Calculated properties

Within DFT (PBEsol), InAlSe3 [P63/mmc] is found to have a heat of formation of -0.55 eV/atom.
Sr$_2$TiSnO$_6$ [P4/mmm, no. 123] was studied in SevenNet-0 (machine-learned potential), where its heat of formation equals -2.70 eV/atom.
Within DFT (PBE), rutile GeO$_2$ [P4$_2$/mnm, no. 136] (remark: doubtful: it includes the strain energy of another functional's geometry) is found to have a heat of formation of -1.56 eV/atom. Experiment gives it a formation enthalpy of -580.2 kJ/mol (crII, 298.15 K).
IrTe$_2$ [Pa-3, no. 205] was studied in PET-OMat-S (machine-learned potential) (remark: doubtful: it includes the strain energy of another functional's geometry), where its heat of formation equals -0.22 eV/atom.
YbGeP$_2$ [P3m1, no. 156] was studied in PET-OMat-S (machine-learned potential) (remark: doubtful: the cells may differ in a second way, such as a distortion that only some of them made, so their differences needn't come from the stated change), where its heat of formation equals -0.50 eV/atom.
Within DFT (PBE), AuBi$_3$ [Pm-3m, no. 221] is found to have a heat of formation of 0.22 eV/atom.
MnFePtNi$_9$ [Amm2, no. 38] was studied in PET-OMat-S (machine-learned potential), where its heat of formation equals -0.09 eV/atom.
Within r2SCAN+D3(BJ)-ATM, BaVS$_3$ [P6$_3$/mmc, no. 194] (remark: doubtful: it includes the strain energy of another functional's geometry) is found to have a heat of formation of -1.71 eV/atom.
Ag$_2$CuAl$_2$ [I4/mmm, no. 139] was studied in DFT (r2SCAN) (remark: doubtful: it includes the strain energy of another functional's geometry), where its heat of formation equals -0.11 eV/atom.
Within SevenNet-0 (machine-learned potential), H$_2$TaNbO$_6$ [R32, no. 155] is found to have a heat of formation of -1.95 eV/atom.
Tl$_6$GaSb [P-6m2, no. 187] was studied in LDA+SOC (remark: doubtful: it includes the strain energy of another functional's geometry), where its heat of formation equals 0.14 eV/atom.
Within DFT-LDA, CuPt-ordered In$_2$PAs [R3m, no. 160] is found to have a heat of formation of -0.21 eV/atom.